Computed values

We ran r²SCAN ΔSCF on the Al-O pair (Al_{Ga}–O_{i}) in β-Ga2O3 (C2/m) (charge 0, on the Ga site with 6 O at 1.94 to 2.07 Å and the O site with 3 Ga at 1.84 to 1.94 Å, atom: O with 1 O at 1.46 Å, 1 Al at 1.84 Å and 1 Ga at 1.87 Å, bonded to the defect's own O) (remark: such values missed their lab check) and found that its ΔEB(O 1s) relative to the same site in the perfect lattice is 1.85 eV, its O 1s BE shift referenced to the mean over O sites in the pristine host is 1.63 eV, its initial-state term of ΔEB(O 1s) (defective minus perfect crystal, same site) is 1.58 eV and its core-hole screening component of the oxygen 1s XPS chemical shift vs. the same crystallographic site in the defect-free crystal is 0.27 eV.
When the reaction Ni(dmap)2* → Ni(CH3N(CH3)CHCH(CH3)O)(dmap)* + H* on Ni/Si-terminated NiSi(111) precovered with 2.6 Si per nm² (1.54 nm² cell, dmap: 1-dimethylamino-2-propoxide) is calculated with r²SCAN+rVV10//rev-vdW-DF2 (remark: the same calculation in rev-vdW-DF2 missed its lab check on clean surfaces' barriers), the barrier height from the adsorbed reactant to the transition state is 2.28 eV and the TS energy vs. gas-phase reactant is 0.23 eV.